Simulation summary

| crystal | symmetry | system | theory | result |
|---|---|---|---|---|
| NiSb<sub>5</sub>V<sub>3</sub> | #4 | - | r2SCAN+rVV10 | net magnetic moment μ 0.00 Bohr magnetons per atom |
| Cu<sub>9</sub>Ge | #13 | NSP calculation | r2SCAN | formation energy 0.00 eV atom⁻¹ |
| ScS2 | P21/c | - | r2SCAN+rVV10 | computed minimum direct energy gap 1.22 eV |
| GaNbWS5 | Pm | - | r2SCAN+rVV10 | volumetric mass density 5.29 g cm⁻³; energy relative to the most stable decomposition products 55 meV per atom; cohesive energy 5.17 eV atom⁻¹; DOS(E<sub>F</sub>) 0.22 per eV per atom |
| SnMoN | P-3 | - | r2SCAN+rVV10 | net magnetic moment μ 0.00 Bohr magnetons per atom |
| CoN<sub>4</sub>TaZn<sub>3</sub> | #14 | - | r2SCAN | maximum magnetic moment on an individual atom 1.62 Bohr magnetons; magnetic polarization J 0.00 T; spin polarization ratio at the Fermi energy (absolute value) 0.00 % |
| AsBiCaCl<sub>2</sub>O<sub>4</sub> | #2 | - | r2SCAN+rVV10 | mean atomic volume 18.8 Å³/atom |
| LiMgO<sub>4</sub>V | #63 | - | r2SCAN | modulus of rigidity (G) 61 GPa; modulus of elasticity 152 GPa |
| FeRbSe<sub>2</sub> | #15 | - | r2SCAN | net magnetic moment μ 0.00 Bohr magnetons per atom |
| Ga<sub>2</sub>Mn<sub>2</sub>Sc | #139 | - | r2SCAN | net magnetic moment μ 0.00 Bohr magnetons per atom |
| WMo2N6 | P-62m | - | r2SCAN | computed minimum direct energy gap 1.29 eV |
| AgCu<sub>2</sub>O<sub>4</sub>Sb | #9 | NSP calculation | r2SCAN+rVV10 | formation energy -0.86 eV atom⁻¹ |
| Al<sub>3</sub>CrPd | #156 | - | r2SCAN | volumetric mass density 4.83 g cm⁻³; energy relative to the most stable decomposition products 140 meV per atom; DOS(E<sub>F</sub>) 0.23 per eV per atom |
| TiW4Si3 | I4/mcm | - | r2SCAN | volumetric mass density 12.64 g cm⁻³; energy relative to the most stable decomposition products 17 meV per atom; cohesive energy 6.64 eV atom⁻¹; DOS(E<sub>F</sub>) 0.39 per eV per atom |
| cubic Na3PSe4 | I-43m | (110) surface | r2SCAN | γ<sub>surf</sub> 0.28 J/m² |
| Cu<sub>3</sub>FeGa<sub>4</sub>O<sub>9</sub> | #187 | - | r2SCAN+U | stabilization energy of the most stable spin configuration found, collinear or not, relative to the trial's own configuration 24.7 meV per magnetic atom; non-collinear energy gain ΔE at fixed cell and atomic positions 30.7 meV per magnetic atom; relative spin angle θ for the closest neighbors that are not collinear 120 °; noncollinear stabilization energy relative to the most stable collinear configuration 24.7 meV per magnetic atom; energy gain of noncoplanar order over the lowest coplanar or collinear state 0.0 meV per magnetic atom; energy of the FM state above the lowest magnetic order (collinear or noncollinear) 432 meV per magnetic atom |